Computed values

| Formula | System | Theory | Remark | Nuclear quadrupole coupling constant (NQCC) of gallium-69 [MHz] |
|---|---|---|---|---|
| hexagonal GaN | Vac_N–H_i center, charge +1, spin 1/2, about Cs symmetry, nucleus: Ga with 4 N at 1.94 to 1.95 Å, 3.12 Å from the atom with the most spin, mean of 2 alike | PBEsol on HSE06 geometries | this charge is never the stable one; the sign means little, as η is near 1 | 5.35 |